Computed values

Crystal; Symmetry; Method; Shear modulus [GPa]; Young's modulus [GPa]
HfCuGa; P-6m2; PBE; 77; 193